When CsRhP (#129) (no spin) is calculated with r2SCAN+rVV10, the theoretical density is 4.71 g/cm3, the E_coh is 4.11 eV atom⁻¹ and the N(E_F) is 0.544 per eV per atom.
When UPt2Sn2 (#129) is calculated with r2SCAN meta-GGA, the theoretical density is 12.91 g/cm3, the energy above the convex hull of competing phases is 62 meV atom⁻¹, the E_coh is 5.31 eV atom⁻¹ and the N(E_F) is 0.44 per eV per atom.
When UGaGe (#9) is calculated with r2SCAN meta-GGA, the theoretical density is 9.78 g/cm3, the energy above the convex hull of competing phases is 54 meV atom⁻¹, the E_coh is 4.44 eV atom⁻¹ and the N(E_F) is 0.16 per eV per atom.
When PbSbO2Cl (#63) is calculated with r2SCAN meta-GGA, the theoretical density is 6.93 g/cm3, the energy above the convex hull of competing phases is -55 meV atom⁻¹ and the E_coh is 3.92 eV atom⁻¹. Measurements on it find a density of 7.05 g/cm³ (nadorite, single crystal, X-ray density).
We ran r2SCAN+rVV10 on Hf2SCl2 (#166) and found that its theoretical density is 7.88 g/cm3, its energy above the convex hull of competing phases is 135 meV atom⁻¹ and its E_coh is 5.51 eV atom⁻¹.
We ran r2SCAN meta-GGA on boron carbide (B13C2) and found that its theoretical density is 2.50 g/cm3, its energy above the convex hull of competing phases is 1219 meV atom⁻¹, its E_coh is 5.25 eV atom⁻¹ and its N(E_F) is 0.15 per eV per atom. When B6.5C (alloy, R-3m) is measured, the density is 2.44 g/cm³ (X-ray).
When magnesium metasilicate (MgSiO3) (#67) is calculated with r2SCAN meta-GGA, the theoretical density is 2.39 g/cm3, the energy above the convex hull of competing phases is 67 meV atom⁻¹ and the E_coh is 5.98 eV atom⁻¹. Measurements on MgSiO3 (enstatite, Pbca) find a density of 3.18 g/cm³.
When La2ZnCoO6 (R-3) is calculated with r2SCAN meta-GGA, the theoretical density is 7.15 g/cm3 and the E_coh is 5.69 eV atom⁻¹.
We ran r2SCAN+rVV10 on Gd3NCl6 (#8) and found that its theoretical density is 5.26 g/cm3, its energy above the convex hull of competing phases is 72 meV atom⁻¹ and its E_coh is 5.05 eV atom⁻¹.
We ran r2SCAN meta-GGA on LiLaMgIrO6 (#146) and found that its theoretical density is 6.58 g/cm3 and its E_coh is 5.31 eV atom⁻¹.
We ran r2SCAN+U on FeNbBr6 (#5) and found that its theoretical density is 4.19 g/cm3 and its energy above the convex hull of competing phases is 25 meV atom⁻¹.
When LiPd3 (#221) is calculated with DFT (PBEsol), the theoretical density is 9.75 g/cm3 and the N(E_F) is 1.01 per eV per atom.